Computed values

monoclinic Bi4Sb2STe8 in C2/m, 2D sheet, number of layers: 1 by r2SCAN+rVV10 → ionization potential 5.35 eV
Cu2InAlO4 in P-3m1, (10-10) surface, 10.8 Å film by PBE+U+D3(BJ) → ionization potential 5.18 eV
YTaO4 in P21, (001) surface, 16.1 Å film by GGA-PBE → ionization potential 3.56 eV
rhombohedral Al3InAsSb3 in R3m, (11-20) facet, d_slab = 4.3 Å by PBEsol+D3(BJ) → ionization potential 4.29 eV
AsSbBrCl2I3, 2D sheet by r²SCAN (remark: doubtful) → ionization potential 7.02 eV
rhombohedral In2S3 in R-3c, (0001) facet, d_slab = 5.9 Å by HSE06+D3(BJ) → ionization potential 6.50 eV
Sn3PbS2Se2, sheet by r²SCAN (remark: doubtful) → ionization potential 4.21 eV
brucite H2MgO2 in P-3m1, 2D sheet, 2 ML by HSE06@PBE → ionization potential 5.86 eV
trigonal InAlNSb in P3m1, (11-20) facet, d_slab = 7.8 Å by r²SCAN → ionization potential 4.72 eV
trigonal AlBN2 in P3m1, (11-20) facet, d_slab = 7.1 Å by WC → ionization potential 5.00 eV
rhombohedral SiSn in R-3m, (0001) facet, film thickness: 6.9 Å, termination: H by HSE06@PBE → ionization potential 4.97 eV
InTe, 2D sheet by AM05 → ionization potential 5.34 eV
Mo3Te4Se2, 2D sheet by PBE0@PBE → ionization potential 5.43 eV
beta-KBiS2, (11-20) facet, d_slab = 10.2 Å by LAK → ionization potential 4.51 eV
Zr3PtSeS7, 2D sheet by HSE06@PBE → ionization potential 6.70 eV
BaAg2S2 in P-3m1, (11-20) surface, 6.5 Å film by PBE0@PBE → ionization potential 5.02 eV